First-principles data

crystal  space group  system  functional  remark  result
LaPdGeN  P4/nmm  -  r2SCAN meta-GGA  -  formation energy -1.03 eV per atom
Mn4FePtNi4 intermetallic  -  thin (110)-oriented layer, about 9 Å thick, orientation given in the ordered crystal's axes, with palladium in place of the outermost manganese  HSE06 hybrid DFT  doubtful  spin polarisation near the Fermi level 15.46 %
Ta2O5  Pbam  W substituting for Ta, 25% W  r2SCAN meta-GGA  -  lattice constant a 5.638 Å; lattice constant b 11.98 Å; lattice constant c 3.567 Å; mean distance from the doped site to its 5 nearest neighbours 1.897 Å; change in volume per atom -0.437 %
Y4SnTe4  C2/m  Cd substituting for Y (next to 1 Sn and 5 Te), 8.33% Cd  HSEsol  -  density of states within about 0.4 eV of the Fermi level 0.124 states/eV per atom